First-principles data

- substrate-free Hf<sub>0.5</sub>Zr<sub>0.5</sub>O<sub>2</sub> film with a thickness of 3 cation layers, cut parallel to the (111) plane of the polar Pca21 crystal, polar axis c, Hf and Zr in alternate planes, in-plane lattice relaxed, with areas as cut, bare: r2SCAN+rVV10 (remark: not checked against measurements; includes the effect of the field from its faces' net charge) energy gained by relaxing the in-plane lattice 34.9 meV per cation
- a free-standing (111) film of 3 cation layers cut from polar orthorhombic (Pca21) HfO2, polar axis c, in-plane lattice relaxed, with areas as cut, bare: r2SCAN+rVV10 (remark: not checked against measurements; includes the effect of the field from its faces' net charge) energy gained by relaxing the in-plane lattice 35.6 meV per cation